First-principles data

When Sc6Ni13Pt3Si7 (R3m) is calculated with r2SCAN meta-GGA, the compression modulus is 174 GPa.